NH₄PCl₄ in P1̄ by r²SCAN+D4 -> mass density 1.65 g/cm^3, energy above the convex hull of competing phases 25 meV per atom
EuPdGa in Pnma by DFT (r2SCAN) -> mass density 8.64 g/cm^3, energy above the convex hull of competing phases -19 meV per atom, E_coh 3.82 eV atom⁻¹, density of states at the Fermi energy 0.91 per eV per atom
Cr₂MnB₃ in Cmcm by DFT-PBE -> mass density 6.36 g/cm^3, energy above the convex hull of competing phases 8 meV per atom, E_coh 5.66 eV atom⁻¹, density of states at the Fermi energy 0.61 per eV per atom
CaNi₂SiP₂ in I4/mmm by DFT (r2SCAN) -> mass density 3.96 g/cm^3, E_coh 4.12 eV atom⁻¹, density of states at the Fermi energy 0.532 per eV per atom